According to DFT-HSE06, the (110) facet of Cs2KIrF6 in Fm-3m, cubic (film thickness 6.4 Å) has a computed band gap E_g of 3.4 eV. According to DFT-r2SCAN, the (100) facet of Ag2CuSnSe4 in I-42m, tetragonal (film thickness 11.4 Å) has a surface energy of 0.5 J/m². According to rMS-RPBEl, Y5ScAs3Te3 in Cm, monoclinic (remark: doubtful: it includes the strain energy of another functional's geometry) has a mixing energy relative to Sc2AsTe and Y2AsTe in the R-3m structure of 6.584 meV/atom. According to DFT-r2SCAN, the (10-11) facet of Co in P6/mmm, hexagonal (film thickness 9.8 Å) has a net spin moment of 1.8 μB per atom. At the BEEF-vdW level, Sc4Rh8Zn2CdGa in I4/mmm, tetragonal (remark: doubtful) shows a mixing energy relative to Sc2Rh4ZnGa and Sc2Rh4ZnCd in the P4/mmm structure of -3.664 meV/atom. According to DFT-PBEsol, a Sn dopant on an As site in Tl3AsS3 in R3m, rhombohedral (+1.6% (0001) epitaxial strain, dopant fraction 1/4) has a lattice constant a of 9.598 Å, a cell parameter along the c axis of 6.879 Å, an average of the 3 shortest interatomic distances from the doping site of 2.455 Å and a relative change in volume per atom of 0.458 %. According to DFT-HSE06, Mg3PdAl3Ge2 in P-62m, hexagonal has a computed band gap E_g of 0.0 eV. At the PET-OMAD-S (machine-learned potential) level, SrPtAuAl5 in Imm2 shows a cell volume per atom of 19 Å^3/atom.